compound; case; theory; distance between Zn and its nearest neighbor P in the -1 charge state [Å]; Zn dopant offset from the lattice site at q = -1 [Å]
GaP; Zn_Ga; DD-RSH-CAM; 2.36; 0.01